Calculated properties

crystal	space group	method	mean interband ε2 from 800 to 2500 nm
La2AgSb4	No. 115	r²SCAN+rVV10	20